First-principles data

clean GaAs(111)A-2×2, reaction In(CH3)3(g) → In(CH3)2* + CH3* (dissociative adsorption; In(CH3)2 goes to the As atom and CH3 to the Ga atom) at two bonded surface atoms (bare Ga and bare As), 1.66 nm² cell by r2SCAN+rVV10 -> d(In-As) of the new bond, product 2.69 Å, d(C-Ga) of the new bond, product 1.98 Å